Calculated properties

compound  system  method  remark  ¹⁷O quadrupole coupling constant (C_Q) [MHz]
a-InGaO (In:Ga = 1:5)  O atom (bonded to 1 In and 2 Ga; 3.99 Å from the defect) at interstitial H (charge -1; as a hydroxyl; nearest metals Ga at 2.6 Å, Ga at 2.7 Å, Ga at 2.8 Å, Ga at 2.9 Å and Ga at 3.0 Å)  LAK on r²SCAN geometries  such values missed their lab check; a learned potential made the glass; metals trap two of the electrons, and in HSE06 such forms are almost never as stable as charge +1; includes a lasting rearrangement of the glass  4.75